amorphous Al2O3 with 7.2 F atoms/nm², C atom (bonded to 3 H and Si; C-Si 1.85 Å) of intact adsorbed SiMe2(NMe2)2, θ = 0.90 nm⁻² / r2SCAN on r2SCAN+rVV10 geometries (remark: one small patch, and a learned potential made the glass; the surface is metastable, as it has a lower form) / Bader charge on C in the ground state: -0.82 e / Bader atomic charge q(C) in the core-hole final state, hole charge counted: -1.42 e / Bader electron gain ΔN of the adsorbate in response to core ionization (overestimates the transferred charge): 0.07
non-crystalline In–Ga–Zn oxide with [In]:[Ga]:[Zn] = 1:3:2, O atom (bonded to 1 In, 1 Ga and 2 Zn; 3.85 Å from the defect) at interstitial H (charge -1; as a hydroxyl; nearest metals Ga at 2.3 Å, Zn at 2.5 Å, Zn at 3.0 Å, In at 3.2 Å and Zn at 3.4 Å) / LAK on r2SCAN geometries (remark: such values missed their lab check; a learned potential made the glass; metals trap two of the electrons, and in HSE06 such forms are almost never as stable as charge +1) / oxygen-17 quadrupolar coupling C_Q: 3.62 MHz
the reaction HCHO* → CH2* + O* on Mo(110) precovered with 10.7 O per nm², 1.12 nm² cell / RPBE//rev-vdW-DF2 (remark: the layer has a lower arrangement that the search missed) / activation energy from the adsorbed reactant: 0.96 eV / ΔE_TS relative to the clean surface (gas-phase reference for both): 0.98 eV
Hf on Mo's site in a stack of monoclinic HfO2(010) between Mo(110) electrodes with 5.6 more O per nm², interface 1, electrode-side interfacial plane, coordination 9 Mo + 2 O, 9.4×10^13 cm^-2 / r²SCAN (remark: one site in one model) / Hf–O bond length, the shortest bond of the Hf atom: 2.120 Å / Bader charge on Hf: 1.67 e